Calculated properties

Calculations on the reaction Ru(Me-amd)2(CO)2* → Ru(CH3NC(CH3)NCH2)(Me-amd)(CO)2* + H* on Ru/Si-terminated CsCl-type RuSi(110) (Me-amd: N,N'-dimethylacetamidinate) with optB88-vdW//rev-vdW-DF2 (remark: this method puts whole depositions too far uphill) yield a ΔEr (each adsorbed species calculated separately) of -1.35 eV.
With rev-vdW-DF2, we obtain for the reaction Co(iPr-amd)* + H* → Co* + HiPr-amd* on Co/Si-terminated CoSi2(110) (HiPr-amd: N,N'-diisopropylacetamidine, iPr-amd: N,N'-diisopropylacetamidinate) (remark: this method puts whole depositions too far uphill) a ΔEr (each adsorbed species calculated separately) of -0.23 eV.
With optB88-vdW//rev-vdW-DF2, we obtain for the reaction CH2CH(CH2)O* + O* → CH2CH(CH)O* + OH* on Rh(100) (remark: not checked against measurements) a ΔEr (each adsorbed species calculated separately) of 0.12 eV.
With rev-vdW-DF2, we obtain for the reaction Ni(tmeda)* → Ni* + tmeda* on Ni/Si-terminated NiSi(010) (axes b < a < c) (tmeda: tetramethylethylenediamine) (remark: this method puts whole depositions too far uphill) a ΔEr (each adsorbed species calculated separately) of 0.32 eV.
With rev-vdW-DF2, we obtain for the AlH(CH3)2Cl* + Cu* → Al(CH3)2Cl* + CuH* step on Al/Cu-terminated η2-phase CuAl(001) in the b < c < a axis setting (remark: this method puts whole depositions too far uphill) a ΔEr (each adsorbed species calculated separately) of -0.50 eV.
With HSE06-D3(BJ)//r²SCAN+rVV10 with a ωB97M-V cluster correction, we obtain for the reaction Ge2H5* + H* → GeH2* + GeH4(g) (elimination from an adsorbed fragment; the group's GeH3 leaves with the other site's H, and its Ge atom bonds to that site) at the two atoms of one dimer (Si-Ge2H5 and Si-H) on Si(001) 2x1 (rest of the surface covered with H) (simulation cell of area 2.36 nm²) (remark: not checked against measurements; other bonds change too) an energy of the separated products relative to the initial state of 1.66 eV, a reaction energy with the products still adsorbed of 1.34 eV and a desorption energy of the gas-phase product of 0.31 eV.
With rev-vdW-DF2, we obtain for the reaction TaH3Cp2* → TaH3(Cp)* + (Cp)* on N-terminated ε-TaN(10-11) (remark: this method puts whole depositions too far uphill; an adsorbate's ring lies on the surface, and has nearly left its metal) a ΔEr (each adsorbed species calculated separately) of -2.09 eV.
With RPBE//rev-vdW-DF2, we obtain for the reaction Ti(N(CH3)2)Cl2* → Ti(N(CH3)2)Cl* + Cl* on Si-terminated C49-TiSi2(021) (axes a < c < b) (remark: this method puts whole depositions too far uphill) a ΔEr (each adsorbed species calculated separately) of -0.24 eV.
With optB88-vdW//rev-vdW-DF2, we obtain for the elementary step SiH3Cl* → SiH2Cl* + H* on the Pt-precovered (17.7 per nm²) Si-terminated PtSi(011) surface, axes b < a < c (A = 1.58 nm²) (remark: not checked against measurements; an adsorbed state may be short-lived; it may split as it lands) a ΔEr (each adsorbed species calculated separately) of -1.17 eV.
Calculations on the reaction In-O + H2S → In-SH + H-O of one molecule with one In-O bond in a-In2O3 (for one 2.12 Å In–O bond chosen for its low-energy transition state, attacked In coordinated by 6 O, leaving O by 3 In, In–O–In angles 93° and 102° to that bond) with r²SCAN+rVV10 (remark: this method missed its lab check on reaction energies; a learned potential made the glass; other bonds change too; the search is unsure in glasses with a metal; the molecule falls apart with no barrier) yield a ΔE_rxn (vs. free molecule + empty glass, negative = favourable) of 0.91 eV.
With r²SCAN+rVV10, we obtain for the reaction In-O + NH3 → In-NH2 + H-O of one molecule with one In-O bond in a-InGaZnO4 (at one 2.27 Å bond picked for a low product, with the attacked In bonded to 5 O, and the leaving O to 1 Ga, 2 Zn and 1 In at angles of 90°, 95° and 118° to the bond) (remark: this method missed its lab check on reaction energies; a learned potential made the glass; other bonds change too; the search is unsure in glasses with a metal; the attacked bond doesn't fully break; includes a lasting rearrangement of the glass) a ΔE_rxn (vs. free molecule + empty glass, negative = favourable) of -0.20 eV.
Calculations on the ligand transfer F* + Ga(NMe2)3 → NMe2* + GaF(NMe2)2, which hands NMe2 to a top Li atom (originally bonded to 5 F) on (100) LiF (cell area 1.18 nm²) with HSE06-D3(BJ)//r²SCAN+rVV10 (remark: not checked against measurements; the product has a lower form) yield a reaction energy at infinite separation of both reactants and products of 2.97 eV.
Calculations on the elementary step Al(C2H5)(acac)(ads) → Al(C2H5)(ads) + acac(ads) on NiAl(100) with Al termination (acac: acetylacetonate) with r²SCAN+rVV10//rev-vdW-DF2 (remark: this method puts whole depositions too far uphill) yield a ΔEr (each adsorbed species calculated separately) of 0.27 eV.
Calculations on the reaction Al(CH3)2BrCl* → Al(CH3)2Br* + Cl* on Al-terminated D023-ZrAl3(110) with optB88-vdW//rev-vdW-DF2 (remark: this method puts whole depositions too far uphill) yield a ΔEr (each adsorbed species calculated separately) of -0.28 eV.
With r²SCAN on r²SCAN+rVV10 geometries, we obtain for the reaction As-Se + HF → As-F + H-Se of one molecule with one As-Se bond in a-As2Se3 (for one representative 2.4 Å As–Se bond, attacked As coordinated by 3 Se, leaving Se by 2 As, As–Se–As angle 106°) (remark: the same calculation in r2SCAN+rVV10 missed its lab check on reaction energies; a learned potential made the glass) a ΔE_rxn (vs. free molecule + empty glass, negative = favourable) of 0.53 eV.
Calculations on the ligand transfer F* + AlCl(CH3)2 → Cl* + AlF(CH3)2, which hands Cl to a top Al atom (originally bonded to 5 F; already with 2 Cl in place of as many F) on α-AlF3(01-12) at its fivefold site (1.92 nm² cell) with rev-vdW-DF2//r²SCAN+rVV10 (remark: not checked against measurements; other bonds change too; the ligand ends on another atom) yield a reaction energy at infinite separation of both reactants and products of 0.53 eV and a product desorption energy of 1.15 eV.
Calculations on the reaction Ge-S + HCl → Ge-Cl + H-S of one molecule with one Ge-S bond in a-GeS2 (single reaction site picked for a low TS: breaking bond 2.15 Å, first shell of attacked Ge 3 S, first shell of leaving S 2 Ge, angle at leaving atom 105°) with r²SCAN+rVV10 (remark: this method missed its lab check on reaction energies; a learned potential made the glass; other bonds change too; the molecule splits at another bond first; includes a settling of the glass itself) yield a ΔE_rxn (vs. free molecule + empty glass, negative = favourable) of -1.24 eV.
With RPBE//rev-vdW-DF2, we obtain for the reaction Si3H8* + I* → SiH3SiH2SiH2* + HI* on Si-terminated tetragonal MoSi2(112) precovered with 5.6 I per nm² (1.24 nm² cell) (remark: not checked against measurements; the surface itself rearranges; the layer rearranges into a higher form than its reference, and a lower one may exist; the search may have missed a lower arrangement of the layer) a ΔEr (each adsorbed species calculated separately) of 0.77 eV.
With RPBE//r²SCAN+rVV10, we obtain for the etch step (*N)(*O)2SiF + HF(g) → (*O)2SiF2 + *NH (HF breaking the Si-N back bond) on a-Si2N2O (1.7 NH2 nm⁻², 3.4 OH nm⁻², 3.4 NH nm⁻²) (Si centre, starting bond lengths Si–F 1.59 Å, Si–O 1.62 Å, Si–O 1.62 Å, Si–N 1.70 Å, 1.70 Å bond cleaved, surface area per cell 1.18 nm²) (remark: not checked against measurements; its edge-sharing tetrahedra may be unusually reactive; one patch of a glass that a learned potential made; one site of one small amorphous model; the surface is metastable, as it has a lower form) an E(product) − E(separated reactants) of 0.32 eV.
With r²SCAN+rVV10, we obtain for the reaction P-O + HBr → P-Br + H-O of one molecule with one P-O bond in phosphosilicate glass with one P to eight Si (modelled as Si32P4O74) (lowest found in a search over such bonds) (remark: this method missed its lab check on reaction energies; the glass is a bond-switching model) a ΔE_rxn (vs. free molecule + empty glass, negative = favourable) of -0.13 eV.
Calculations on the reaction Pt(MeCp)* → Pt(cyclo[C(CH2)CHCHCHCH])* + H* on Pt(111) with optB88-vdW//rev-vdW-DF2 (remark: this method puts whole depositions too far uphill; an adsorbate's ring lies on the surface, and has nearly left its metal) yield a ΔEr (each adsorbed species calculated separately) of 0.09 eV.
Calculations on NH3(ads) → NH2(ads) + H(ads) on Me-amd-precovered (2.5 nm⁻²) Ir(111) (1.61 nm² cell, Me-amd: N,N'-dimethylacetamidinate) with rev-vdW-DF2 (remark: not checked against measurements) yield a ΔEr (each adsorbed species calculated separately) of 0.17 eV.
Calculations on the fragmentation of surface-bound Al(CH3CH(CH2)CH3)(CH2CHCH2) into Al(CH2CHCH2) and CH3CH(CH2)CH3 adsorbates on the aluminum-terminated (10-11) facet of Ni2Al3 with RPBE//rev-vdW-DF2 (remark: this method puts whole depositions too far uphill) yield a ΔEr (each adsorbed species calculated separately) of -0.22 eV.
With optB88-vdW//rev-vdW-DF2, we obtain for the reaction Sc(CH3C(O)CHC(CH2)O)(acac)2* → Sc(acac)2* + CH3C(O)CHC(CH2)O* on Sc/Si-terminated ScSi(010) (axes c < a < b) (acac: acetylacetonate) (remark: this method puts whole depositions too far uphill) a ΔEr (each adsorbed species calculated separately) of -0.93 eV.
Calculations on the elementary step *Zn(C2H5)2F + *WOF3 → *WO(C2H5)F3 + *Zn(C2H5)F on the W(110) surface with optB88-vdW//rev-vdW-DF2 (remark: this method puts whole depositions too far uphill; an adsorbate has partly split) yield a ΔEr (each adsorbed species calculated separately) of 0.15 eV.
With rev-vdW-DF2//r²SCAN+rVV10, we obtain for the reaction O-H* + MoO2Cl2 → O-MoO2Cl* + HCl (first ligand exchange) on hydroxylated ZrO2(-111) of the monoclinic phase, with 2.3 terminal and 2.3 bridging OH groups and 2.3 H2O per nm² (simulation cell of area 1.33 nm²) (remark: not checked against measurements; other bonds change too) an energy of reaction ΔEr (reactants and products both separated) of -1.09 eV, an energy of the adsorbed products relative to the separated reactants, prior to desorption of -1.56 eV and a desorption energy of the gas-phase product of 0.47 eV.
With rev-vdW-DF2, we obtain for HCOOH* → HCOO* + H* on Ru(0001) at a TMM precoverage of 2.9 nm⁻² (1.02 nm² cell, tmm: trimethylenemethane) (remark: not checked against measurements) a ΔEr (each adsorbed species calculated separately) of -0.94 eV.
Calculations on Ti(CH3)Cl2(a) → Ti(CH3)Cl(a) + Cl(a) on TiN(100)-N/Ti with rev-vdW-DF2 (remark: this method puts whole depositions too far uphill) yield a ΔEr (each adsorbed species calculated separately) of 0.69 eV.
With rev-vdW-DF2 on r²SCAN+rVV10 geometries, we obtain for the reaction Si-O + HCl → Si-Cl + H-O of one molecule with one Si-O bond in amorphous SiO2 of ordinary density, built by bond switching (at one 1.62 Å bond picked for a low transition state, with the attacked Si bonded to 4 O, and the leaving O to 2 Si at an angle of 122° to the bond) (remark: the same calculation in r2SCAN+rVV10 missed its lab check on reaction energies; the glass is a bond-switching model; the attacked bond doesn't fully break) a ΔE_rxn (vs. free molecule + empty glass, negative = favourable) of 0.17 eV.
With optB88-vdW//rev-vdW-DF2, we obtain for the reaction cyclo[CH(SiCl3)CHCHCHCH]* → cyclo[CH(SiCl2)CHCHCHCH]* + Cl* on Si/Ti-terminated Ti5Si3(0001) (remark: not checked against measurements; the program warned about an electronic state) a ΔEr (each adsorbed species calculated separately) of -2.68 eV.
Calculations on the etch step (*N)2(*NH)SiF + HF(g) + NH3(g) → (*N)2SiF2 + *NH2 + NH3(g) (HF breaking the Si-N back bond (to *NH), with NH3 as the proton's relay) on amorphous Si3N4 surface terminated with 4.3 NH2 and 4.3 NH per nm² (1.16 nm² slab cell, reaction at the Si with starting bonds of 1.61 Å to F and 1.70, 1.78 and 1.82 Å to N, of which the 1.70 Å one is cleaved) with r²SCAN+rVV10 (remark: not checked against measurements; its edge-sharing tetrahedra may be unusually reactive; one patch of a glass that a learned potential made; one site of one small amorphous model; other bonds change too; the surface is metastable, as it has a lower form) yield an energy of reaction for infinitely separated reactants and products of 1.15 eV, a ΔE (separated reactants → adsorbed products) of 1.01 eV and a desorption energy of the gas-phase product of 0.14 eV.
Calculations on the reaction Ta-N + HBr → Ta-Br + H-N of one molecule with one Ta-N bond in a-Ta3N5 (lowest located in a site search for this bond type) with r²SCAN on r²SCAN+rVV10 geometries (remark: the same calculation in r2SCAN+rVV10 missed its lab check on reaction energies; a learned potential made the glass; the search is unsure in glasses with a metal; the attacked bond doesn't fully break) yield a ΔE_rxn (vs. free molecule + empty glass, negative = favourable) of -0.12 eV.